Relaxed structures from a DFT study of Ga on Bi's site in BiSbTe3 (P2/m)

They can include metastable forms and reference structures, such as a clean host or a free molecule. Learned potentials proposed many of the starting structures, and made any amorphous part.

A periodic cell (Bi9GaSb10Te30, charge -2), relaxed in r2SCAN+rVV10:
50
Lattice="-7.5259 8.6777 0.0044 5.0161 4.3389 10.3884 2.5098 8.6777 -10.3928" pbc="T T T"
Sb 1.335 10.855 -8.361
Bi -2.524 13.086 -8.343
Te 0.117 8.67 -6.703
Te 0.091 13.029 -6.71
Te -3.761 15.254 -6.683
Te 3.759 10.801 -6.638
Te -1.227 6.498 -3.764
Te -1.225 10.843 -3.76
Te -1.209 15.16 -3.751
Te 2.422 8.686 -3.71
Te -5.119 13.018 -3.706
Te 2.459 13.025 -3.68
Bi -2.488 17.308 -2.053
Sb 1.226 6.479 -2.021
Bi -2.517 8.672 -2.03
Sb -6.321 10.845 -2.001
Sb 1.271 10.851 -2.002
Bi -2.546 12.935 -1.967
Bi 5.114 13.022 -1.963
Sb 1.261 15.148 -2.016
Te 0.003 4.336 -0.022
Te -3.798 6.534 -0.027
Te -7.456 8.671 0.024
Te 0.008 8.671 -0.019
Te -3.786 10.813 -0.01
Te 3.76 10.833 -0.01
Te 0.013 13.019 -0.031
Te -3.764 15.177 -0.012
Te 3.775 15.185 -0.007
Te -0.005 17.362 0.001
Sb -1.3 6.572 1.999
Ga -5.04 8.707 1.996
Bi 2.513 8.682 2.036
Sb -1.303 10.798 1.974
Sb 6.374 10.877 2.004
Bi 2.517 13.013 2.012
Sb -1.247 15.18 1.977
Bi 2.457 4.297 2.067
Te -2.513 8.676 3.607
Te 1.204 6.505 3.748
Te 5.118 8.637 3.677
Te 1.219 10.846 3.732
Te -2.422 12.967 3.669
Te 1.221 15.186 3.73
Te 3.778 6.504 6.63
Te -3.74 10.838 6.617
Te -0.1 8.705 6.676
Te -0.094 13.025 6.686
Bi 2.447 8.716 8.412
Sb -1.282 10.841 8.378

A periodic cell (Bi9GaSb10Te30), relaxed in r2SCAN+rVV10 with forces of up to 0.17 eV/Å left:
50
Lattice="-7.5259 8.6777 0.0044 5.0161 4.3389 10.3884 2.5098 8.6777 -10.3928" pbc="T T T"
Sb 1.299 10.829 -8.428
Bi -2.468 13.079 -8.383
Te -3.625 15.494 -6.889
Te 0.1 8.68 -6.699
Te 3.777 10.783 -6.678
Te 0.118 12.972 -6.704
Te -1.213 6.507 -3.734
Te 2.425 8.686 -3.67
Te -1.225 10.839 -3.736
Te 2.434 12.99 -3.664
Te -5.082 13.077 -3.706
Te -1.252 15.101 -3.674
Sb -6.327 10.821 -2.065
Sb 1.239 6.5 -1.977
Bi -2.508 8.657 -1.994
Sb 1.236 10.836 -1.985
Bi -2.531 12.961 -1.974
Bi 5.097 13 -1.975
Sb 1.253 15.138 -1.957
Bi -2.511 17.342 -1.976
Te 0.002 4.33 -0.009
Te -3.785 6.509 -0.015
Te 3.764 6.492 0.041
Te -7.463 8.679 0
Te 0.003 8.669 0.029
Te 3.753 10.858 0.028
Te -0.016 12.993 0.045
Te 3.763 15.171 0.022
Te 0.008 17.343 0.022
Te -3.905 10.618 0.2
Sb -1.272 6.491 1.947
Sb 6.315 10.927 1.938
Sb -1.261 10.853 2.019
Sb -1.228 15.217 2.037
Bi 2.497 4.358 2.057
Bi 2.506 8.693 2.072
Bi 2.477 13.048 2.079
Ga -4.901 8.945 2.286
Te -2.55 8.642 3.623
Te 5.146 8.709 3.705
Te -2.427 12.996 3.724
Te 1.17 6.504 3.767
Te 1.184 10.829 3.796
Te 1.214 15.243 3.791
Te 3.798 6.494 6.614
Te -0.133 8.636 6.706
Te -3.728 10.812 6.658
Te -0.083 13.002 6.688
Bi 2.481 8.707 8.406
Sb -1.273 10.815 8.402

A periodic cell (Bi9GaSb10Te30, charge -1, atomic moments summing to 0.6 μB), relaxed in r2SCAN+rVV10:
50
Lattice="-7.5259 8.6777 0.0044 5.0161 4.3389 10.3884 2.5098 8.6777 -10.3928" pbc="T T T"
Sb 1.32 10.843 -8.39
Bi -2.496 13.072 -8.357
Te -3.703 15.334 -6.758
Te 0.108 8.67 -6.707
Te 3.808 10.723 -6.724
Te 0.11 13.008 -6.703
Te -1.228 6.504 -3.757
Te -1.229 10.843 -3.76
Te 2.43 8.688 -3.699
Te -5.104 13.04 -3.706
Te 2.466 13.008 -3.679
Te -1.211 15.142 -3.721
Sb 1.233 6.49 -2.016
Bi -2.518 8.673 -2.028
Sb -6.32 10.848 -2.024
Sb 1.259 10.839 -2.009
Bi -2.546 12.935 -1.971
Bi 5.097 13.011 -1.968
Sb 1.261 15.153 -2.003
Bi -2.486 17.313 -2.035
Te -0.001 4.338 -0.028
Te -3.815 6.564 0.001
Te -7.432 8.68 0.031
Te 0.003 8.668 -0.01
Te -3.811 10.78 0.025
Te 3.763 10.839 -0.001
Te 0.007 13.01 -0.015
Te -3.763 15.172 0.002
Te 3.772 15.188 0.005
Te 0.01 17.347 0.007
Bi 2.478 4.313 2.039
Sb -1.299 6.543 1.982
Ga -5.05 8.711 2.031
Bi 2.501 8.68 2.04
Sb -1.301 10.82 1.97
Sb 6.347 10.886 1.989
Bi 2.501 13.019 2.027
Sb -1.238 15.187 1.99
Te -2.603 8.667 3.546
Te 1.185 6.501 3.748
Te 5.131 8.664 3.682
Te 1.202 10.834 3.744
Te -2.429 12.973 3.677
Te 1.222 15.204 3.747
Te 3.77 6.518 6.642
Te -3.724 10.84 6.646
Te -0.108 8.69 6.689
Te -0.093 13.024 6.679
Bi 2.463 8.72 8.403
Sb -1.265 10.842 8.38

A periodic cell (Bi9GaSb10Te30), relaxed in r2SCAN+rVV10:
50
Lattice="-7.5259 8.6777 0.0044 5.0161 4.3389 10.3884 2.5098 8.6777 -10.3928" pbc="T T T"
Sb 1.3 10.829 -8.429
Bi -2.474 13.07 -8.37
Te -3.632 15.442 -6.862
Te 0.099 8.676 -6.711
Te 3.803 10.732 -6.74
Te 0.123 12.981 -6.713
Te -1.222 6.501 -3.754
Te -1.229 10.848 -3.759
Te 2.437 8.697 -3.68
Te 2.459 12.992 -3.67
Te -5.086 13.076 -3.722
Te -1.227 15.122 -3.679
Sb -6.32 10.824 -2.074
Sb 1.244 6.499 -2.009
Bi -2.511 8.662 -2.03
Sb 1.24 10.827 -2.005
Bi -2.543 12.955 -1.985
Bi 5.084 12.993 -1.989
Sb 1.259 15.145 -1.972
Bi -2.491 17.335 -1.993
Te 0.001 4.329 -0.035
Te -3.798 6.528 -0.025
Te -7.41 8.686 0.022
Te -0.002 8.672 0.007
Te 3.763 10.857 0.014
Te -0.01 13.001 0.026
Te -3.762 15.17 0.024
Te 3.771 15.173 0.02
Te 0.019 17.339 0.014
Te -3.861 10.698 0.096
Sb -1.291 6.494 1.942
Bi 2.491 4.343 2.034
Sb -1.29 10.835 1.988
Sb 6.312 10.901 1.976
Sb -1.233 15.198 2.025
Bi 2.488 8.689 2.058
Ga -5.031 8.85 2.096
Bi 2.478 13.03 2.061
Te -2.66 8.639 3.507
Te 1.167 6.499 3.745
Te 5.139 8.701 3.696
Te -2.435 12.979 3.696
Te 1.178 10.824 3.776
Te 1.224 15.23 3.778
Te 3.781 6.5 6.614
Te -0.122 8.641 6.694
Te -3.714 10.82 6.654
Te -0.081 13.01 6.658
Bi 2.483 8.701 8.386
Sb -1.25 10.815 8.373

A periodic cell (Bi9GaSb10Te30), relaxed in r2SCAN+rVV10:
50
Lattice="-7.5259 8.6777 0.0044 5.0161 4.3389 10.3884 2.5098 8.6777 -10.3928" pbc="T T T"
Sb 1.307 10.826 -8.453
Bi -2.48 13.065 -8.367
Te -3.668 15.411 -6.823
Te 0.1 8.678 -6.717
Te 0.129 12.977 -6.708
Te -1.215 6.507 -3.76
Te -1.222 10.846 -3.756
Te 2.436 8.695 -3.693
Te 2.456 12.979 -3.696
Te -5.085 13.084 -3.724
Te -1.225 15.133 -3.709
Sb -6.314 10.837 -2.066
Sb 1.241 6.506 -2.01
Bi -2.512 8.665 -2.026
Sb 1.236 10.829 -2.004
Bi -2.539 12.961 -1.978
Bi 5.073 12.992 -1.979
Sb 1.252 15.147 -1.999
Bi -2.494 17.329 -1.998
Te -0.005 4.334 -0.037
Te 3.76 6.499 0.014
Te -3.822 6.586 0.025
Te -7.422 8.687 0.009
Te -0.004 8.672 0.004
Te 3.759 10.855 0.012
Te -0.011 13.005 0.015
Te 3.767 15.181 0.007
Te 0.017 17.338 -0.002
Te -3.848 10.72 0.081
Bi 2.492 4.329 2.025
Sb -1.284 6.499 1.95
Sb -1.285 10.845 1.962
Sb 6.312 10.903 1.954
Sb -1.236 15.212 2.007
Ga -4.992 8.742 2.08
Bi 2.481 8.683 2.057
Bi 2.48 13.035 2.052
Te -2.635 8.647 3.527
Te 1.315 2.005 3.609
Te 5.138 8.71 3.688
Te -2.439 12.995 3.69
Te 1.162 6.493 3.757
Te 1.165 10.833 3.766
Te 1.21 15.228 3.773
Te 3.781 6.52 6.621
Te -0.132 8.656 6.676
Te -3.719 10.829 6.656
Te -0.09 13.016 6.665
Bi 2.485 8.7 8.372
Sb -1.264 10.824 8.382

A periodic cell (Bi19GaSb20Te60, charge -2), relaxed in r2SCAN+rVV10:
100
Lattice="10.0357 4.3389 -10.3972 -2.5098 13.0166 10.3928 12.5419 4.3389 10.384" pbc="T T T"
Te 7.625 4.351 -6.68
Te 11.272 6.424 -6.665
Te 13.87 6.515 -3.758
Te 9.974 4.341 -3.694
Te 6.339 6.491 -3.738
Te 9.971 8.674 -3.704
Sb 8.743 6.494 -1.991
Sb 16.33 6.545 -1.997
Bi 12.558 8.716 -2.04
Sb 8.778 10.833 -2.013
Bi 4.981 4.267 -1.942
Te 3.731 2.123 -0.004
Te 7.53 4.341 -0.012
Te 3.756 6.503 0.002
Te 11.291 6.513 0.021
Te 7.526 8.673 0.009
Te 15.054 8.685 0.012
Te 11.284 10.851 0.011
Te 7.526 13.022 0.009
Bi 10.011 4.332 2.031
Sb 6.274 6.489 1.994
Sb 13.806 6.516 1.987
Bi 2.491 8.659 2.039
Bi 10.021 8.693 2.04
Bi 17.574 8.683 2.022
Sb 21.418 10.821 2.032
Sb 6.286 10.857 2.004
Sb 13.806 10.877 1.978
Bi 17.554 13.025 2.035
Sb 6.383 15.219 2.027
Sb 13.745 15.248 2.013
Ga 10.021 17.36 1.987
Bi 2.481 4.256 2.073
Bi 10.006 13.101 2.052
Te 5.076 4.324 3.715
Te 5.086 8.671 3.696
Te 12.616 8.693 3.693
Te 5.108 13.026 3.703
Te 20.148 13.021 3.692
Te 12.601 13.053 3.698
Te 8.767 15.284 3.726
Te 12.508 17.36 3.652
Te 1.187 6.497 3.77
Te 8.7 6.508 3.762
Te 16.245 6.525 3.762
Te 8.708 10.872 3.764
Te 16.238 10.859 3.754
Te 16.224 15.2 3.752
Te 11.351 6.497 6.635
Te 3.828 10.834 6.642
Te 11.356 10.848 6.63
Te 3.83 15.19 6.638
Te 11.363 15.198 6.637
Te 18.882 15.177 6.633
Te 7.485 4.335 6.733
Te 3.826 6.527 6.664
Te -0.062 8.676 6.712
Te 7.454 8.676 6.701
Te 14.982 8.676 6.698
Te 7.462 13.022 6.682
Te 14.98 13.021 6.7
Te 14.972 17.354 6.693
Bi 17.569 17.359 8.349
Sb 6.261 6.514 8.416
Sb 13.789 6.494 8.418
Bi 10.049 8.668 8.368
Sb -1.266 10.849 8.423
Sb 13.789 10.835 8.398
Sb 6.252 10.857 8.392
Bi 2.506 13.017 8.376
Bi 10.042 13.028 8.359
Bi 17.574 12.984 8.365
Sb 6.253 15.192 8.392
Sb 13.79 15.196 8.402
Bi 10.057 17.386 8.37
Bi 10.134 4.345 8.457
Bi 2.476 8.751 8.455
Te 8.785 6.519 10.397
Te 5.022 8.686 10.396
Te 12.55 8.679 10.387
Te 1.222 10.9 10.398
Te 8.781 10.854 10.391
Te -2.439 13.024 10.409
Te 5.01 13.023 10.39
Te 12.539 13.021 10.392
Te 8.779 15.19 10.395
Te 16.307 15.185 10.398
Te 12.546 17.361 10.412
Te 16.307 19.528 10.391
Sb 11.299 10.839 12.398
Bi 7.5 13.024 12.432
Sb 3.703 15.128 12.428
Sb 11.301 15.196 12.374
Bi 15.065 17.361 12.428
Te 10.1 13.019 14.086
Te 13.727 15.19 14.148
Te 10.098 17.362 14.085
Te 6.182 15.188 14.16
Te 8.84 15.187 17.034
Te 12.466 17.35 17.088

A periodic cell (Bi19GaSb20Te60), relaxed in r2SCAN+rVV10:
100
Lattice="10.0357 4.3389 -10.3972 -2.5098 13.0166 10.3928 12.5419 4.3389 10.384" pbc="T T T"
Te 7.609 4.341 -6.765
Te 11.267 6.475 -6.71
Te 13.861 6.499 -3.781
Te 9.975 4.336 -3.695
Te 6.311 6.45 -3.732
Te 9.959 8.636 -3.715
Sb 16.292 6.529 -2.055
Bi 12.565 8.691 -2.08
Bi 5.029 4.326 -2.031
Sb 8.784 6.499 -1.981
Sb 8.763 10.85 -2.035
Te 7.524 13.012 -0.065
Te 7.51 4.325 -0.002
Te 3.76 6.494 -0.012
Te 11.288 6.522 -0.008
Te 7.527 8.677 -0.013
Te 15.054 8.683 -0.041
Te 11.283 10.847 -0.04
Te 3.603 1.908 0.195
Sb 21.339 10.83 1.885
Bi 10.061 13.076 1.923
Sb 13.789 15.171 1.881
Sb 6.318 15.265 1.872
Bi 2.51 4.343 2.013
Bi 10.019 4.344 2.017
Sb 6.288 6.522 1.981
Sb 13.821 6.509 1.971
Bi 2.504 8.682 2.024
Bi 10.016 8.706 2.025
Bi 17.549 8.68 1.99
Sb 13.808 10.845 1.968
Sb 6.299 10.881 1.985
Bi 17.547 13.021 2.006
Ga 10.199 17.666 2.352
Te 8.907 15.506 3.413
Te 12.606 13.029 3.63
Te 20.147 12.981 3.642
Te 12.539 17.361 3.623
Te 5.086 4.35 3.677
Te 1.183 6.505 3.744
Te 8.713 6.525 3.741
Te 16.247 6.516 3.73
Te 5.096 8.702 3.675
Te 12.615 8.693 3.667
Te 16.229 10.844 3.725
Te 8.729 10.927 3.719
Te 5.14 13.073 3.652
Te 16.192 15.189 3.705
Te 3.823 6.51 6.597
Te 11.362 6.511 6.614
Te 3.828 10.861 6.613
Te 11.357 10.856 6.614
Te 3.836 15.19 6.619
Te 11.36 15.189 6.632
Te 18.869 15.152 6.591
Te 7.46 4.329 6.667
Te -0.073 8.658 6.671
Te 7.464 8.686 6.661
Te 14.989 8.671 6.685
Te 14.982 13.015 6.681
Te 7.485 13.054 6.666
Te 14.964 17.347 6.66
Sb 6.241 6.489 8.296
Bi 10.043 8.692 8.339
Sb -1.267 10.849 8.348
Bi 2.518 13.009 8.334
Bi 10.052 13.03 8.349
Bi 17.568 17.356 8.303
Bi 10.112 4.338 8.389
Sb 13.758 6.499 8.364
Bi 2.485 8.739 8.392
Sb 6.261 10.863 8.363
Sb 13.783 10.852 8.368
Bi 17.563 13.025 8.357
Sb 6.268 15.19 8.37
Sb 13.783 15.193 8.381
Bi 10.053 17.361 8.361
Te 1.24 10.873 10.321
Te 8.788 6.512 10.374
Te 5.022 8.696 10.361
Te 12.545 8.679 10.356
Te 8.776 10.847 10.373
Te 5.015 13.02 10.361
Te 12.547 13.016 10.379
Te 8.78 15.19 10.383
Te 16.311 15.188 10.369
Te 12.556 17.357 10.388
Te 16.31 19.518 10.354
Sb 11.298 10.848 12.373
Bi 7.5 13.016 12.408
Sb 3.753 15.19 12.383
Sb 11.308 15.196 12.36
Bi 15.072 17.361 12.417
Te 10.092 13.011 14.059
Te 6.189 15.185 14.134
Te 13.736 15.191 14.128
Te 10.101 17.366 14.06
Te 8.838 15.183 16.985
Te 12.475 17.358 17.048
Te 10.063 17.355 20.714

A periodic cell (Bi19GaSb20Te60, charge -1, atomic moments summing to 0.6 μB), relaxed in r2SCAN+rVV10:
100
Lattice="10.0357 4.3389 -10.3972 -2.5098 13.0166 10.3928 12.5419 4.3389 10.384" pbc="T T T"
Te 7.617 4.346 -6.703
Te 11.302 6.381 -6.743
Te 13.872 6.511 -3.758
Te 9.968 4.337 -3.694
Te 6.334 6.479 -3.74
Te 9.972 8.656 -3.71
Bi 4.985 4.275 -1.96
Sb 8.751 6.497 -1.996
Sb 16.314 6.529 -2.003
Bi 12.556 8.697 -2.044
Sb 8.772 10.836 -2.016
Te 3.713 2.101 0.012
Te 7.519 4.336 -0.007
Te 3.756 6.503 -0.002
Te 11.286 6.51 0.014
Te 7.524 8.676 0.002
Te 15.054 8.684 0.002
Te 11.285 10.851 -0.003
Te 7.522 13.011 -0.019
Bi 2.501 4.284 2.029
Bi 10.005 4.329 2.029
Sb 6.276 6.501 1.99
Sb 13.803 6.51 1.981
Bi 2.492 8.665 2.037
Bi 10.017 8.69 2.034
Bi 17.559 8.677 2.02
Sb 21.389 10.819 1.976
Sb 6.286 10.86 1.996
Sb 13.808 10.86 1.982
Bi 17.551 13.025 2.033
Bi 10.022 13.07 2.01
Sb 6.345 15.22 1.985
Sb 13.75 15.218 1.97
Ga 10.005 17.366 2.082
Te 8.796 15.324 3.649
Te 12.433 17.361 3.577
Te 5.079 4.335 3.697
Te 5.087 8.679 3.693
Te 12.614 8.69 3.688
Te 5.113 13.037 3.692
Te 12.602 13.038 3.682
Te 20.155 13.002 3.682
Te 16.203 15.201 3.745
Te 1.186 6.484 3.756
Te 8.701 6.511 3.759
Te 16.241 6.517 3.752
Te 8.711 10.883 3.755
Te 16.235 10.856 3.752
Te 11.355 6.498 6.633
Te 3.828 10.841 6.631
Te 11.357 10.849 6.622
Te 3.828 15.189 6.632
Te 11.362 15.192 6.635
Te 18.88 15.171 6.616
Te 7.483 4.337 6.724
Te 3.829 6.523 6.656
Te -0.069 8.673 6.707
Te 7.454 8.674 6.69
Te 14.98 8.672 6.692
Te 7.465 13.033 6.676
Te 14.978 13.015 6.692
Te 14.958 17.353 6.68
Bi 17.565 17.354 8.335
Bi 10.116 4.342 8.43
Sb 6.259 6.51 8.401
Sb 13.787 6.499 8.398
Bi 2.485 8.74 8.429
Bi 10.045 8.678 8.358
Sb 13.784 10.84 8.39
Sb -1.266 10.852 8.405
Sb 6.255 10.854 8.383
Bi 2.506 13.019 8.357
Bi 10.043 13.025 8.357
Bi 17.573 12.995 8.354
Sb 6.253 15.188 8.386
Sb 13.787 15.189 8.398
Bi 10.051 17.372 8.367
Te 8.787 6.517 10.395
Te 5.023 8.692 10.39
Te 12.546 8.676 10.376
Te 8.776 10.848 10.388
Te 1.207 10.918 10.404
Te -2.418 13.018 10.418
Te 5.007 13.019 10.381
Te 12.54 13.015 10.388
Te 8.773 15.187 10.391
Te 16.305 15.184 10.39
Te 12.546 17.357 10.401
Te 16.311 19.524 10.385
Sb 11.297 10.837 12.39
Bi 7.494 13.018 12.422
Sb 3.706 15.158 12.378
Sb 11.295 15.189 12.373
Bi 15.06 17.357 12.421
Te 10.094 13.015 14.082
Te 6.162 15.178 14.143
Te 13.725 15.19 14.144
Te 10.095 17.361 14.079
Te 8.84 15.186 17.024
Te 12.465 17.35 17.067

A periodic cell (Bi19GaSb20Te60), relaxed in r2SCAN+rVV10:
100
Lattice="10.0357 4.3389 -10.3972 -2.5098 13.0166 10.3928 12.5419 4.3389 10.384" pbc="T T T"
Te 11.293 6.389 -6.766
Te 7.6 4.337 -6.729
Te 13.878 6.509 -3.752
Te 9.971 4.341 -3.682
Te 6.325 6.473 -3.716
Te 9.996 8.645 -3.698
Bi 5.003 4.3 -1.994
Sb 8.769 6.493 -1.985
Sb 16.298 6.511 -2.005
Bi 12.566 8.681 -2.044
Sb 8.764 10.834 -2.014
Te 7.508 4.331 0.002
Te 3.757 6.5 0.001
Te 11.283 6.511 0.005
Te 7.524 8.68 0
Te 15.058 8.683 -0.013
Te 11.28 10.853 -0.02
Te 7.525 13.01 -0.042
Te 3.669 2.027 0.08
Sb 21.353 10.838 1.934
Sb 6.316 15.242 1.941
Sb 13.762 15.188 1.913
Bi 2.504 4.324 2.009
Bi 10.005 4.332 2.022
Sb 6.281 6.518 1.992
Sb 13.805 6.51 1.972
Bi 2.496 8.681 2.029
Bi 10.022 8.695 2.022
Bi 17.552 8.682 2.015
Sb 13.811 10.85 1.975
Sb 6.297 10.875 1.98
Bi 17.543 13.027 2.017
Bi 10.041 13.06 1.968
Ga 10.015 17.518 2.099
Te 8.855 15.425 3.507
Te 12.377 17.334 3.501
Te 12.599 13.018 3.649
Te 20.139 12.987 3.65
Te 5.076 4.329 3.672
Te 1.179 6.48 3.74
Te 8.706 6.511 3.74
Te 16.234 6.507 3.73
Te 5.083 8.688 3.675
Te 12.611 8.675 3.67
Te 16.23 10.843 3.732
Te 8.717 10.893 3.726
Te 5.12 13.053 3.664
Te 16.182 15.184 3.707
Te 3.84 6.514 6.644
Te 11.365 6.514 6.635
Te 3.825 10.859 6.627
Te 11.364 10.864 6.624
Te 3.824 15.193 6.641
Te 11.366 15.196 6.643
Te 18.876 15.172 6.613
Te 7.489 4.347 6.719
Te -0.064 8.672 6.697
Te 7.462 8.687 6.683
Te 14.986 8.675 6.703
Te 14.989 13.024 6.693
Te 7.475 13.054 6.688
Te 14.96 17.368 6.685
Bi 10.042 8.689 8.345
Bi 2.504 13.007 8.347
Bi 17.573 17.349 8.325
Bi 10.094 4.339 8.389
Sb 6.257 6.504 8.38
Sb 13.775 6.496 8.386
Bi 2.497 8.713 8.385
Sb -1.255 10.848 8.388
Sb 6.256 10.849 8.374
Sb 13.778 10.846 8.385
Bi 10.046 13.024 8.354
Bi 17.567 13.013 8.36
Sb 6.25 15.179 8.392
Sb 13.784 15.185 8.393
Bi 10.046 17.356 8.365
Te 8.793 6.512 10.379
Te 5.01 8.688 10.367
Te 12.54 8.677 10.366
Te 8.773 10.844 10.377
Te 1.214 10.892 10.372
Te -2.399 13.019 10.417
Te 5.002 13.012 10.365
Te 12.545 13.014 10.382
Te 8.771 15.186 10.383
Te 16.311 15.192 10.383
Te 12.552 17.356 10.39
Te 16.321 19.523 10.371
Sb 11.294 10.846 12.368
Bi 7.486 13.011 12.403
Sb 3.722 15.174 12.359
Sb 11.291 15.185 12.364
Bi 15.06 17.366 12.41
Te 10.075 13.002 14.056
Te 6.154 15.162 14.12
Te 13.721 15.183 14.119
Te 10.084 17.343 14.058
Te 8.852 15.198 17.025
Te 12.47 17.357 17.064

A periodic cell (Bi9GaSb10Te30, charge -1, net moment 1 μB), relaxed in HSE06:
50
Lattice="-7.5259 8.6777 0.0044 5.0161 4.3389 10.3884 2.5098 8.6777 -10.3928" pbc="T T T"
Sb 1.321 10.849 -8.406
Bi -2.499 13.074 -8.373
Te -3.726 15.32 -6.788
Te 0.109 8.677 -6.747
Te 0.107 13.012 -6.739
Te -1.209 6.5 -3.723
Te 2.432 8.68 -3.666
Te -1.21 10.839 -3.719
Te -5.109 13.032 -3.667
Te -1.2 15.149 -3.691
Te 2.451 13.003 -3.649
Sb 1.231 6.485 -2.004
Bi -2.509 8.669 -2.015
Sb -6.321 10.838 -2.013
Sb 1.262 10.833 -1.996
Bi -2.539 12.934 -1.953
Bi 5.101 13.007 -1.955
Sb 1.25 15.142 -1.994
Bi -2.479 17.311 -2.017
Te 0.003 4.333 -0.032
Te -3.806 6.553 -0.001
Te -7.442 8.679 0.025
Te 0.001 8.669 -0.007
Te -3.799 10.787 0.024
Te 3.757 10.841 0.001
Te 0.01 13.013 -0.012
Te -3.762 15.177 0.002
Te 3.769 15.182 0.003
Te 0.01 17.347 0.005
Bi 2.474 4.318 2.021
Sb -1.293 6.549 1.972
Ga -5.054 8.715 2.039
Bi 2.494 8.688 2.029
Sb -1.303 10.828 1.96
Sb 6.348 10.894 1.974
Bi 2.493 13.02 2.015
Sb -1.233 15.201 1.982
Te -2.583 8.671 3.524
Te 1.276 2.07 3.633
Te 5.13 8.672 3.641
Te -2.436 12.984 3.641
Te 1.175 6.505 3.706
Te 1.186 10.838 3.705
Te 1.209 15.208 3.709
Te 3.794 6.507 6.676
Te -0.106 8.682 6.722
Te -3.712 10.834 6.679
Te -0.094 13.015 6.714
Bi 2.466 8.716 8.418
Sb -1.269 10.832 8.389

A periodic cell (Bi9GaSb10Te30, charge -2), relaxed in HSE06:
50
Lattice="-7.5259 8.6777 0.0044 5.0161 4.3389 10.3884 2.5098 8.6777 -10.3928" pbc="T T T"
Sb 1.343 10.867 -8.368
Bi -2.527 13.095 -8.356
Te 0.116 8.682 -6.739
Te 3.728 10.835 -6.669
Te 0.084 13.039 -6.744
Te -3.788 15.231 -6.705
Te -1.211 6.495 -3.722
Te 2.428 8.677 -3.675
Te -1.214 10.837 -3.722
Te -5.124 13.01 -3.664
Te 2.438 13.024 -3.651
Te -1.194 15.168 -3.721
Sb 1.223 6.473 -2.011
Bi -2.513 8.669 -2.015
Sb -6.325 10.84 -1.991
Sb 1.273 10.843 -1.995
Bi -2.542 12.927 -1.951
Sb 1.253 15.137 -2.008
Bi -2.478 17.302 -2.04
Bi 5.124 13.022 -1.947
Te 0.009 4.329 -0.03
Te -3.786 6.518 -0.034
Te -7.475 8.669 0.01
Te 0.003 8.669 -0.018
Te -3.773 10.824 -0.019
Te 3.751 10.835 -0.013
Te 0.017 13.02 -0.036
Te -3.763 15.179 -0.012
Te 3.771 15.182 -0.015
Te -0.003 17.36 0.002
Sb -1.298 6.584 1.993
Ga -5.043 8.707 1.978
Bi 2.504 8.686 2.023
Sb -1.311 10.8 1.968
Sb 6.387 10.889 1.994
Bi 2.512 13.017 1.999
Sb -1.243 15.189 1.967
Bi 2.446 4.295 2.054
Te 5.112 8.642 3.634
Te -2.478 8.681 3.592
Te -2.432 12.973 3.633
Te 1.192 6.51 3.707
Te 1.213 10.849 3.691
Te 1.208 15.19 3.691
Te 3.801 6.493 6.671
Te -0.089 8.697 6.716
Te -3.723 10.835 6.657
Te -0.093 13.015 6.725
Bi 2.448 8.718 8.435
Sb -1.28 10.831 8.385

A periodic cell (Bi9GaSb10Te30), relaxed in DD-RSH-CAM:
50
Lattice="-7.5259 8.6777 0.0044 5.0161 4.3389 10.3884 2.5098 8.6777 -10.3928" pbc="T T T"
Sb 1.294 10.835 -8.429
Bi -2.46 13.079 -8.386
Te -3.622 15.492 -6.919
Te 0.105 8.676 -6.718
Te 3.765 10.803 -6.667
Te 0.123 12.971 -6.722
Te -1.22 6.504 -3.722
Te 2.416 8.688 -3.66
Te -1.227 10.839 -3.732
Te -5.098 13.065 -3.686
Te -1.263 15.096 -3.653
Te 2.417 12.994 -3.65
Sb -6.335 10.813 -2.076
Sb 1.238 6.503 -1.979
Bi -2.503 8.654 -2
Sb 1.232 10.834 -1.992
Bi -2.534 12.965 -1.977
Bi 5.101 12.998 -1.979
Sb 1.248 15.135 -1.967
Bi -2.516 17.345 -1.975
Te 0 4.333 -0.007
Te -3.785 6.503 -0.022
Te 3.761 6.492 0.038
Te -7.473 8.674 -0.013
Te -0.001 8.668 0.033
Te 3.755 10.858 0.022
Te -0.018 12.986 0.046
Te 3.757 15.17 0.023
Te 0.009 17.343 0.021
Te -3.913 10.598 0.217
Sb -1.262 6.494 1.945
Sb 6.313 10.929 1.925
Sb -1.259 10.856 2.025
Sb -1.228 15.221 2.043
Bi 2.502 4.358 2.057
Bi 2.506 8.7 2.075
Bi 2.478 13.049 2.078
Ga -4.876 8.963 2.318
Te -2.514 8.641 3.633
Te 5.154 8.713 3.694
Te -2.422 12.99 3.713
Te 1.167 6.505 3.753
Te 1.194 10.841 3.792
Te 1.214 15.242 3.782
Te 3.799 6.496 6.622
Te -0.129 8.633 6.721
Te -3.721 10.809 6.662
Te -0.083 13.004 6.69
Bi 2.478 8.707 8.419
Sb -1.273 10.809 8.397

A periodic cell (Bi9GaSb10Te30, charge -1, net moment 1 μB), relaxed in DD-RSH-CAM:
50
Lattice="-7.5259 8.6777 0.0044 5.0161 4.3389 10.3884 2.5098 8.6777 -10.3928" pbc="T T T"
Sb 1.321 10.847 -8.401
Bi -2.496 13.072 -8.361
Te -3.72 15.32 -6.756
Te 0.109 8.675 -6.718
Te 3.793 10.744 -6.726
Te 0.11 13.009 -6.71
Te -1.215 6.5 -3.757
Te -1.215 10.841 -3.753
Te 2.43 8.683 -3.693
Te -5.108 13.038 -3.697
Te 2.454 13.003 -3.677
Te -1.204 15.147 -3.723
Sb 1.23 6.488 -2.008
Bi -2.51 8.67 -2.027
Sb -6.322 10.843 -2.02
Sb 1.26 10.835 -2.001
Bi -2.54 12.936 -1.964
Bi 5.096 13.008 -1.967
Sb 1.252 15.146 -1.999
Bi -2.481 17.312 -2.028
Te 0.001 4.335 -0.032
Te -3.81 6.557 0
Te -7.436 8.679 0.028
Te 0.002 8.67 -0.007
Te -3.804 10.784 0.026
Te 3.759 10.84 0.002
Te 0.009 13.012 -0.012
Te -3.763 15.176 0.003
Te 3.77 15.184 0.004
Te 0.01 17.346 0.006
Bi 2.476 4.319 2.033
Sb -1.291 6.545 1.977
Ga -5.051 8.713 2.047
Bi 2.496 8.685 2.041
Sb -1.301 10.826 1.964
Sb 6.348 10.89 1.98
Bi 2.495 13.02 2.026
Sb -1.232 15.196 1.986
Te -2.583 8.668 3.549
Te 1.18 6.504 3.743
Te 5.132 8.669 3.671
Te 1.19 10.836 3.739
Te -2.433 12.982 3.669
Te 1.214 15.209 3.743
Te 3.785 6.51 6.641
Te -3.718 10.835 6.645
Te -0.11 8.684 6.691
Te -0.096 13.018 6.685
Bi 2.465 8.715 8.405
Sb -1.27 10.835 8.384
